First-principles data

scandium metaphosphate [Cc]; r2SCAN; formation energy from the elements -2.68 eV/atom
C14H18Cl2N2O2 [P-1]; r2SCAN+rVV10; formation energy from the elements -0.26 eV/atom
V3Mn2 [P4/mmm]; r2SCAN; formation energy from the elements -0.17 eV/atom
ScZrPTe [R3m]; r2SCAN; formation energy from the elements -1.43 eV/atom
Rh10As4P [R-3m]; r2SCAN; formation energy from the elements -0.58 eV/atom
Pd3In2S2 [R-3m]; r2SCAN; formation energy from the elements -0.54 eV/atom
Ti4GeSiC2 [P-6m2]; r2SCAN; formation energy from the elements -0.87 eV/atom
Ni7InGe2 [I4/mmm]; r2SCAN; formation energy from the elements -0.11 eV/atom
PtAuGa2 [C2/m]; r2SCAN; formation energy from the elements -0.45 eV/atom
BaSr10Ca2 [Fmmm]; r2SCAN; formation energy from the elements 0.05 eV/atom
Rb2SrCdF6 [Fm-3m]; r2SCAN; formation energy from the elements -3.16 eV/atom
Sr2W3O10 [C2/m]; r2SCAN+U; formation energy from the elements -2.57 eV/atom
C8H6O3W [P2_1/c]; r2SCAN+rVV10; formation energy from the elements -0.25 eV/atom
HfTi2Ni3PdAs4 [Pm]; r2SCAN; formation energy from the elements -0.75 eV/atom
WMo2Te4S2 [P3m1]; r2SCAN+rVV10; formation energy from the elements -0.42 eV/atom
MgRhIrSn [F-43m]; r2SCAN; formation energy from the elements -0.53 eV/atom
FePd15Bi4 [P4/mmm]; r2SCAN; formation energy from the elements -0.20 eV/atom
KAgCr2O7 [Pnma]; r2SCAN; formation energy from the elements -1.72 eV/atom
La5NbN6 [C2/m]; r2SCAN; formation energy from the elements -1.46 eV/atom
IrCuAu [P4/nmm]; r2SCAN; formation energy from the elements 0.03 eV/atom
La2Ru2Ga [C2/c]; r2SCAN; formation energy from the elements -0.44 eV/atom
C8H6ClN3O2S4 [P-1]; r2SCAN+rVV10; formation energy from the elements -0.05 eV/atom
NaLi3Ti2O6 [C2/m]; r2SCAN; formation energy from the elements -2.80 eV/atom
MgNiP2O7 [P21/c]; r2SCAN+U; formation energy from the elements -2.48 eV/atom
Hf6CrAl2 [P-62m]; r2SCAN; formation energy from the elements -0.17 eV/atom
MgTi4Ir5 [P4/mmm]; r2SCAN; formation energy from the elements -0.89 eV/atom
ScHfTe4 [P2/m]; r2SCAN+rVV10; formation energy from the elements -1.05 eV/atom
Y6FeSn2 [P-62m]; r2SCAN; formation energy from the elements -0.47 eV/atom
Ni2RhTe4 [P-1]; r2SCAN; formation energy from the elements -0.29 eV/atom
LiBaAlBi2 [I-4m2]; r2SCAN+rVV10; formation energy from the elements -0.68 eV/atom
Fe2CoPtN [P4/mmm]; r2SCAN; formation energy from the elements -0.20 eV/atom
La3Sc2 [R-3m]; r2SCAN; formation energy from the elements 0.09 eV/atom